First-principles data

Within r²SCAN, Hf4Rh5Ir [C2/m, monoclinic] is found to have an elastic constant (C44) of 85.3 GPa, an elastic constant (C55) of 77.8 GPa, an elastic constant (C66) of 91.6 GPa, an elastic constant (C15) of 15.3 GPa, an elastic constant (C25) of 12.5 GPa and an elastic constant (C35) of -17.1 GPa.
Within r²SCAN, NaRa4CuO4(CO3)2 [I-42m, tetragonal] is found to have a field gradient Vzz (Cu) of -8.85 ×10²¹ V/m², a field gradient's asymmetry (Cu) of 0.00, a quadrupole coupling size (Cu) of 47.1 MHz, a highest NQR line (Cu) of 23.6 MHz, a field gradient Vzz (C) of 3.00 ×10²¹ V/m² and a field gradient's asymmetry (C) of 0.15.
MgZr3Al [Cmcm, orthorhombic] was studied in r²SCAN, where its interband ε2 (0.5 eV) equals 56, its interband ε2 (0.75 eV) equals 43, its interband ε2 (1 eV) equals 43, its interband ε2 (1.25 eV) equals 37, its interband ε2 (1.5 eV) equals 30 and its interband ε2 (2 eV) equals 25.
La5As4Se [Immm, orthorhombic] was studied in r²SCAN+rVV10, where its unscreened plasma energy of free electrons equals 2.92 eV, its least unscreened plasma energy over polarisations equals 2.73 eV, its lowest plasmon equals 0.94 eV, its interband onset equals 1.41 eV, its width of clear window above plasmon equals 0.47 eV and its sunlight absorbed by an opaque piece equals 67 %.
Er3Ni6Ga2 [Im-3m, cubic] was studied in r²SCAN, where its plasma frequency equals 2.20 eV, its rms Fermi velocity equals 2.21 ×10⁵ m/s and its resistivity times mean free path equals 25.8 ×10⁻¹⁶ Ω m².
GdYI6 [C2] was studied in r²SCAN+rVV10, where its net magnetic moment equals 0.9 μB per atom.
Within r²SCAN+rVV10, Bi5O7I [Ibca, orthorhombic] is found to have an electron density of states mass of 1.4 m_e, an effective density of conduction states at 300 K of 4e+19 per cm³, a distance to the next conduction band of 0.00 eV, a hole mass of 1.7 m_e, a hole density of states mass of 2.3 m_e and an effective density of valence states at 300 K of 8.8e+19 per cm³.
BeSe [P4/nmm, tetragonal] was studied in r²SCAN+rVV10, where its mean Bader basin volume (Be) equals 2.2 Å³ and its mean Bader basin volume (Se) equals 35.1 Å³.
Within r²SCAN, Pt3Cu2Zn4 [C2/m, monoclinic] is found to have a states at the Fermi level of 0.29 per eV per atom.
Within r²SCAN+rVV10, AgBi2SbS6 [R3, rhombohedral] is found to have a distance to the next valence band of 0.26 eV.
Within r²SCAN, La3Cu2Ga7 [R-3m, rhombohedral] is found to have an absorption of a small sphere in water (400 to 700 nm) of 11 μm²/μm³ and an absorption of a small sphere in water (700 to 1350 nm) of 3.3 μm²/μm³.
C13H13F2IN2 [P-1, triclinic] was studied in r²SCAN+rVV10, where its electron density of states mass equals 7.1 m_e, its effective density of conduction states at 300 K equals 4.8e+20 per cm³, its distance to the next conduction band equals 0.12 eV, its hole mass equals 20 m_e, its hole density of states mass equals 11 m_e and its effective density of valence states at 300 K equals 8.9e+20 per cm³.
Within r²SCAN+rVV10, InSbSe2 [R-3m, rhombohedral] is found to have a plasma frequency of 1.39 eV, a rms Fermi velocity of 6.63 ×10⁵ m/s, a resistivity times mean free path of 175 ×10⁻¹⁶ Ω m², a lowest plasma frequency of 1.24 eV, a highest plasma frequency of 1.46 eV and a resistivity times mean free path along best axis of 160 ×10⁻¹⁶ Ω m².
Li5In4 [P-3m1] was studied in r²SCAN, where its reflectance (450 nm) equals 61 %, its reflectance (550 nm) equals 57 %, its reflectance (633 nm) equals 54 % and its reflectance (650 nm) equals 53 %.
Li2SrGeS4 [I-42m, tetragonal] was studied in r²SCAN, where its shear modulus equals 25.5 GPa, its Young's modulus equals 64.4 GPa, its Poisson ratio equals 0.26, its density equals 2.98 g/cm³, its hydrostatic bulk modulus equals 43.9 GPa and its universal anisotropy index equals 0.28. As measured, it has a density of 3.027 g/cm³ (tetragonal, X-ray density).
NaCaPuCl6 [P-31c, trigonal] was studied in r²SCAN+U, where its other spins edge below the valence band top equals 1.69 eV and its other spins edge above the conduction band bottom equals 1.67 eV.